## bare Co(0001), reaction C4H9S* + H2 → BuSH + H* at a full inhibitor layer of butanethiol (bound by BuSH → C4H9S* + ½ H2; 6.1 per nm²), 1.47 nm² cell, gas at 10 Pa
transition-state theory on rev-vdW-DF2//r2SCAN+rVV10 results
remark: r2SCAN+rVV10 missed its lab check on layers' densities and losses; a higher saddle may lie on the way; a lower path may exist; the saddle may be that of another motion
log k_b (base 10, backward reaction, s⁻¹) at 250 °C: 8.2
lg of the reactive collision probability at the surface at 250 °C: -13.3

## bare Mo(110), reaction [C6H5N]H* + AlCl3 → [C6H5N]AlCl2* + HCl at a full inhibitor layer of aniline (bound by aniline → C6H6N* + ½ H2; 2.6 per nm²), 1.54 nm² cell
r2SCAN+rVV10 results
remark: not checked against measurements; from a constrained structure, not a true saddle; the products lie above the transition state
E_TS relative to the separated reactants: 0.20 eV

## Si0.5Ge0.5(100), with OH on each dimer's Si and H on its Ge, on alternate sides of the row, reaction MoO2Cl2 → MoOCl2(H)* + O* (in which the surface's Si-Ge bond parts, with what it took from the surface in brackets) at a full inhibitor layer of (dimethylamino)trimethylsilane (bound by SiMe3(NMe2) + H* → SiC3H9* + C2H7N; 3.3 per nm²), less one molecule per cell,, 1.22 nm² cell, gas at 10 Pa
transition-state theory on HSE06-D3(BJ)//r2SCAN+rVV10 results
remark: not checked against measurements; a structure isn't fully relaxed; from a constrained structure, not a true saddle; one random arrangement of the alloy; with estimated vibrations
log k (base 10, k in s⁻¹) for the surface reaction from the adsorbed state at 400 °C: 3.7

## amorphous HfO2 with 6.7 OH/nm², reaction O-H* + Hf(NMe2)4 → O-Hf(NMe2)3* + HNMe2 (Hf(NMe2)4 = tetrakis(dimethylamido)hafnium) at a full inhibitor layer of pinacolborane (bound by HBpin + H* → BC6H12O2* + H2; 3.3 per nm²), less one molecule per cell,, 1.19 nm² slab cell, gas phase at 10 Pa
transition-state theory on r2SCAN+rVV10 results
remark: not checked against measurements; a surface atom is drawn up, over an unknown barrier; an unconfirmed saddle; one patch of a glass that a learned potential made; the separated products may be too high; with estimated vibrations
log10(net TOF / s⁻¹) at 150 °C, without competing reactions: -27.9
log10(net TOF / s⁻¹) at 250 °C, without competing reactions: -23.6
log10(net TOF / s⁻¹) at 350 °C, without competing reactions: -20.7

## bare TiN(100), trimethylgallium adsorbed on a full inhibitor layer of aniline (bound by aniline → C6H6N* + ½ H2; 4.5 per nm²), 1.78 nm² cell
transition-state theory on optB88-vdW//r2SCAN+rVV10 results
remark: not checked against measurements; with estimated vibrations
Arrhenius parameter E_a of molecular desorption at 250 °C: 0.44 eV
common logarithm of k_des in s⁻¹ for the molecularly adsorbed species leaving intact at 150 °C: 10.9
common logarithm of k_des in s⁻¹ for the molecularly adsorbed species leaving intact at 250 °C: 11.9
common logarithm of k_des in s⁻¹ for the molecularly adsorbed species leaving intact at 350 °C: 12.6

## clean (110) surface of tungsten, reaction [C6H6N]* + HfCp2Cl2 → Cl* + [C6H6N]Hf(C5H5)2Cl* (HfCp2Cl2 = dichlorobis(cyclopentadienyl)hafnium) at a full inhibitor layer of aniline (bound by aniline → C6H6N* + ½ H2; 2.7 per nm²), 1.48 nm² periodic slab model
optB88-vdW//r2SCAN+rVV10 results
remark: not checked against measurements; an unconfirmed saddle
E_TS relative to the separated reactants: 0.33 eV
ΔE‡ (from the adsorbed state): 1.35 eV

## bare Ru(0001), bis(ethylcyclopentadienyl)manganese adsorbed, 1.01 nm² cell
r2SCAN+rVV10 results
remark: crowded by its periodic images; the adsorbed molecule has a nearly broken bond; the gas's spin state is unsure
ΔE_ads for the molecularly adsorbed state (negative = stable): -4.54 eV

## Si(110) at 1 ML H coverage (one H on every top-layer Si), reaction Ru(tmm)(CO)3 → Ru(tmm)(CO)2* + CO (Ru(tmm)(CO)3 = tricarbonyl(trimethylenemethane)ruthenium), 1.25 nm² slab cell, gas phase at 10 Pa
transition-state theory on r2SCAN+rVV10 results
remark: this method missed its lab check on sticking probabilities
log10(net TOF / s⁻¹) at 150 °C, without competing reactions: -17.6
log10(net TOF / s⁻¹) at 250 °C, without competing reactions: -14.2
log10(net TOF / s⁻¹) at 350 °C, without competing reactions: -11.9
log10(net TOF / s⁻¹) at 450 °C, without competing reactions: -10.1